Calculated properties

## BeCd4Se5 (I-4)
r2SCAN+rVV10 results
G: 19 GPa
Young's modulus: 53 GPa

## Ba4CaNb2O12Ti (R-3m)
DFT-r2SCAN results
G: 83 GPa
Young's modulus: 208 GPa

## alphaII-O5PV(001)
r2SCAN+rVV10 results
E_surf: 0.3 J/m²

## BN (P63/mmc), temperature: 300, bands: hse06, carriers: holes, doping: 19
strained cells' stresses (r2SCAN) results
input longitudinal modulus for the AMSET calculation: 253 GPa

## B6MgSc4 (Cmmm)
DFT-r2SCAN results
net magnetization: 0.0 Bohr magnetons per atom

## Ba4Ir3LiN6 (Im-3m)
DFT-HSE06 results
theoretical band gap Eg: 2.2 eV

## Pr2O2Se (P-3m1)
DFT-HSE06 results
remark: 4f levels left out
theoretical band gap Eg: 3.2 eV

## As6Si12W(0001) (R-3)
DFT-r2SCAN results
E_surf: 0.3 J/m²

## Li3MgSi4 (P41)
DFT-r2SCAN results
width of the photon-energy interval showing hyperbolic behaviour: 0.00 eV
C*: 2
CIE L*: 79
CIELAB a*: -1
yellowness (b*): 2
lowest plasma energy Ep over electric-field directions: 2.72 eV

## InAl2Sb3 (P-4m2), carriers: holes
PBEsol, with the gap widened to HSE06's results
electronic part of the relative permittivity after widening the bandgap to that of HSE06: 11.7
static dielectric constant ε0 with a scissor correction to the HSE06 gap: 13.3

## GaMg2Zn(110) (I4/mcm)
DFT-r2SCAN results
E_surf: 0.7 J/m²

## As2CsKZn2 (P-3m1)
r2SCAN+rVV10 results
volume: 28 Å^3/atom

## C40 Si2W
a learned potential, quasi-harmonic to first order, on a structure that the potential relaxed and DFT didn't results
thermal expansion coefficient along the c axis at 300 K from a machine-learned potential: 5.1 10⁻⁶/K
experiment: Si2W (I4/mmm): linear thermal expansion coefficient 11.3 10⁻⁶/K (along c)

## Cs2GaLuO4(010) (P1)
DFT-r2SCAN results
E_surf: 0.7 J/m²

## AlBe2 (P63/mmc)
isotropic Eliashberg theory in r2SCAN results
Tc (iso. Eliashberg, r2SCAN): 6.9 K

## N36Sc17Ti18 (C2/m)
DFT-r2SCAN results
⟨ε2^inter⟩ (λ = 800–2500 nm): 4.6
average 700–1350 nm optical absorption per particle volume for a small spherical nanoparticle in water: 24.0 μm² per μm³
average 400–700 nm optical absorption per particle volume for a small spherical nanoparticle in water: 13.9 μm² per μm³